crystal, system, functional, remark, oxygen-17 quadrupole coupling constant (QCC) [MHz]
α-aluminium oxide, "Hf(Al)–Hf(Al) center, charge +1, spin 1/2, about D3 symmetry, nucleus: O with 3 Al at 1.85 to 2.00 Å and 1 Hf at 2.01 Å, 2.01 Å from the atom with the most spin, mean of 6 alike", r²SCAN on HSE06 geometries, "the sign means little, as η is near 1", 2.32